Calculated properties

Calculations on tetragonal HeLaOBr in P4/nmm with r2SCAN+rVV10 yield a bulk modulus B of 15 GPa.
Calculations on VMnBe4 in F-43m with PBE yield a maximum on-site magnetic moment of 1.13 Bohr magnetons, a J_s of 0.00 T and a Fermi-level spin polarization magnitude of 82 %.
With PBEsol+DMFT at 600 K with a fixed double counting, paramagnetic, we obtain for monoclinic Li2CrO3 in C2/c (double counting: fixed, kelvin: 600) a largest screened local moment along one axis from paramagnetic DMFT of 1.9 Bohr magnetons and a largest instantaneous local magnetic moment along one axis from DMFT of 2.33 Bohr magnetons.
With r2SCAN, we obtain for LuWN3 in Pna21 a crystallographic density D_x of 11.41 g/cm3, an energy relative to the most stable decomposition products of 28 meV atom⁻¹ and an atomization energy per atom of 6.49 eV atom⁻¹.
With r2SCAN+rVV10, we obtain for rhombohedral HgMnF6 in R-3 a bulk modulus B of 41 GPa.
Calculations on monoclinic Cs2CaCoO4 in P21/m with r2SCAN+U yield a V/N of 19.7 Å³/atom.
Calculations on rhombohedral TlGdTe2 in R-3m with r2SCAN yield a V/N of 35.5 Å³/atom.
With r2SCAN+rVV10, we obtain for rhombohedral BSe in R-3m a formation energy from the elements of -0.23 eV atom⁻¹.
Calculations on orthorhombic YCuS2 in Pnma with HSE06 yield a calculated direct band gap of 2.75 eV.
With r2SCAN+U+rVV10, we obtain for triclinic Mn4Ti7O16 in P-1 a calculated energy gap of 0.89 eV.
Calculations on orthorhombic LaTiO2N in P212121 with PBE yield a formation energy from the elements of -2.69 eV atom⁻¹.
Calculations on BaLuAuSe3 in Cmcm with rev-vdW-DF2 yield a calculated energy gap of 1.20 eV.